Calculated properties

Task: estimate the hybrid DFT (HSE06) result for Cr$_{2}$ZnN (chromium zinc nitride) (space group P6$_{3}$/mmc).
Answer: energy of formation 0.42 eV/atom

Q: What does DFT (r2SCAN) give for NbNiSi (niobium nickel silicide) (space group P4/nmm)?
A: The computed band gap is 0.00 eV.

Task: estimate the hybrid DFT (HSE06) result for LaAu$_{2}$Cu$_{2}$ intermetallic (space group I4/mmm).
Answer: computed band gap 0.00 eV

When Cu2GeTe3 (phase not stated) is measured, the density is 5.92 g/cm³.
Q: What does DFT (r2SCAN) give for Cu$_{2}$GeTe$_{3}$ (space group Cm) (ordered Imm2 structure)?
A: The lattice constant a is 7.315 Å, the lattice constant b is 12.64 Å, the lattice constant c is 4.296 Å, the density is 6.014 g/cm³ and the mean distance to the nearest neighbour is 2.565 Å.